When a (010)-oriented surface of MgSc<sub>5</sub>Se<sub>6</sub> (C2/m) (11.5 Å thick layer) is calculated with HSE, the work function is 3.04 eV. We ran GGA-PBEsol on a (110)-oriented surface of V<sub>5</sub>Se<sub>4</sub> (I4/m) (13.0 Å thick layer) and found that its work function is 3.75 eV.